Calculated properties

## intermetallic Ta₃Nb₂Mo₂ in #166
r2SCAN results
volume: 17.3 Å³/atom

## samarium iron silicide SmFeSi in #129
r2SCAN results
field gradient Vzz (Fe): -0.75 ×10²¹ V/m²
field gradient's asymmetry (Fe): 0.33
field gradient Vzz (Si): 0.78 ×10²¹ V/m²
field gradient's asymmetry (Si): 0.27

## nickel aluminum chromium oxide NiAlCrO₄ in #76
r2SCAN+U results
electron mass (in the ab plane): 12 m_e
electron mass (along c): 8.4 m_e

## C₁₄H₁₉ClO in #11
r2SCAN+rVV10 results
mean Bader charge (C): 0.06 e
mean Bader charge (H): 0.03 e
mean Bader charge (O): -1.20 e
mean Bader charge (Cl): -0.34 e